Simulation summary

compound & symmetry & case & functional & remark & result \\
\hline
aluminium nitride & - & substitutional nickel impurity at the aluminum site, q = -2, S = 1/2, no electron-phonon scattering, defect density 1e20 cm⁻³, orientational average & PBEsol (partly with r2SCAN force constants) + T-matrix and Boltzmann transport & the same calculation in r2SCAN missed its lab check on dopants that give free carriers; the defect's scattering is probably a little low; leaves out scattering by the defect's spin or reorientation; sensitive to a small gap between the defect's levels & 200 K lattice thermal conductivity 158 W m⁻¹ K⁻¹; 400 K lattice thermal conductivity 92.2 W m⁻¹ K⁻¹; 600 K lattice thermal conductivity 67.8 W m⁻¹ K⁻¹ \\
oxidation of the Ge–Sn bond in the GeSn cluster model GeF$_3$-SnH$_3$ by H$_2$O$_2$ in aqueous solution & - & +3 explicit H₂O, c(etchant) = 1 mol/L, stepwise oxidation, alternative to the most favorable path found & ωB97M-V/SMD//B3LYP-D4 & this method missed its lab check; rough, as a constrained structure stands in for a saddle & maximum Gibbs energy rise from the reactants or any minimum to a later transition state at 25 °C 97.3 kJ mol⁻¹ \\
SiO$_2$(101) (α-cristobalite, 4.9 single silanols/nm²) & - & band of the Si-O stretch of O bonded to Hf and Si (mixed with the Hf-O stretch of O bonded to Hf and Si; one mode per cell) at the reacting site after the step Hf-O-H* + Hf(NMe2)4 → Hf-O-Hf(NMe2)3* + HNMe2 (earlier: HfCl4 binds at O-H and loses Cl as HCl, then H2O replaces the grafted group's Cl with OH, releasing HCl (three times)), cell area 1.6 nm² & rev-vdW-DF2 & the product may have lower forms & average length of the stretching bonds 1.622 angstrom \\
bare Si$_{0.5}$Ge$_{0.5}$(100) with buckled dimers (p(2×2)) & - & etch step (*Ge)2(*SiCl)GeCl → the surface without it + GeCl2(g) (GeCl2 leaving, with its neighbour's Cl; once the site has reacted with 1 Cl2), 1.22 nm² surface cell & r2SCAN+rVV10 & for the first to leave a perfect terrace; its k-points omit Γ, so the gap may be too wide; one random arrangement of the alloy & vacuum-referenced energy of the slab's highest occupied state after reaction and desorption of any volatile product -5.02 eV; position of the slab's lowest empty electronic level after the step and loss of any gaseous product (vacuum level set to zero) -4.60 eV \\
monoclinic hafnium dioxide & P2$_1$/c & tungsten interstitial defect, total spin moment of 0 μB in the 0 charge state and 1 μB in the -1 charge state & HSE06 & the spin is unsure; a lower electronic state was found; the host also self-traps holes; such values missed their lab check & PL FWHM (0 K, hole capture, initial charge -1) 0.39 eV \\
amorphous In-Zn-O with In:Zn = 5:1 & - & O atom (neighbours In at 2.07 Å (which has 6 O), In at 2.07 Å (6 O), In at 2.15 Å (6 O)), no defects, quench #2, broadening = 1 eV, energy calibrated to expt. ZnO peak & LAK with a full core hole on r2SCAN geometries & such values missed their lab check; a learned potential made the glass & onset energy of the oxygen K-edge NEXAFS spectrum at the 0.25 Mb level 531.42 eV; O K-edge XAS centroid (528–548 eV) 537.98 eV; O K-edge NEXAFS peak position (1st of 4) 533.7 eV; energy of the 2nd of 4 maxima in the oxygen K-edge X-ray absorption spectrum 537.7 eV; energy position of peak 3 of 4 in the O K-edge absorption spectrum 540.2 eV; location of the 4th of 4 maxima in the O K-edge absorption cross-section 543.3 eV \\
a Si dangling bond (backed by two Si and one O) near the interface of HfO2 on Si(001) & - & 0.4 Å into the Si from interface 1, the upper (001) face of Si against HfO2, total charge 0, reaction: Si-H + H2O → Si-OH + H2 & HISS + transition-state theory with a kT/h prefactor & one path at one site in one model; not checked against measurements & log10 of the ZPE-corrected reverse rate constant in s⁻¹ at 125 °C -14.7; log10 of the ZPE-corrected reverse rate constant in s⁻¹ at 400 °C -3.2 \\
RhCl3···SiH3N(CH3)2 reactant complex on the gas-phase ligand-exchange pathway to Rh(N(CH3)2)Cl2 + SiH3Cl & - & 2S+1 = 1 & r2SCAN-D4//ωB97X-D3(BJ) & not checked against measurements; a ground state's spin is unsure & relative enthalpy ΔH at 298 K (isolated reactants taken as zero) -183.9 kJ mol⁻¹ \\
m-zirconium oxide & - & substitutional nitrogen impurity at the oxygen site, 3-fold Zr-coordinated O site, mean distance 2.09 Å, total magnetic moment 1 μB for q = +4 and 0 μB for q = +3, metastable configuration for q = +3 & r2SCAN & it has rearranged away from the named sites; one charge is never the lowest (negative U); this method missed its lab check & (+4/+3) CTL above the VBM 1.03 eV; (+4/+3) CTL below the CBM 3.13 eV \\
pre-abstraction complex for Zn(CH$_3$)$_2$ + Cl → Zn(CH$_2$)(CH$_3$) + HCl (gas phase) & - & calculated as a doublet & PW6B95-D3(BJ)//ωB97X-D3(BJ) & not checked against measurements & relative enthalpy ΔH at 298 K (isolated reactants taken as zero) -168.6 kJ mol⁻¹ \\
hydroxylated α-Al$_2$O$_3$(0001) (15.3 bridging OH/nm²) & - & surface O atom (bonded to H and 2 Al, and to Al of the adsorbate; 0.1 Å above the adsorbate-free surface's top heavy atom) beside the adsorbed product of the step O-H* + O-AlEt2* → (O)2AlEt* + C2H6 (earlier: AlEt3 monomer binds at O-H and loses Et as C2H6), coverage = 0.73/nm2 & PBEsol ΔSCF on r2SCAN+rVV10 geometries & its lab check passed, but had no case like this; the product may have lower forms & BE(O 1s) relative to E$_{vac}$ of the surface prior to adsorption (single-line experimental calibration) 537.14 eV; oxygen 1s core-electron binding energy shift (ΔCEBE) from the same level in the substrate 2.80 eV \\
MgZnO2 & Pmc21 & Au on Zn's site, an ordered alloy & r2SCAN with HSE06 band edges & such peaks were too low in GaN; this method missed its lab check on levels & free-to-bound emission peak (radiative hole capture, initial q = -1) 1.54 eV \\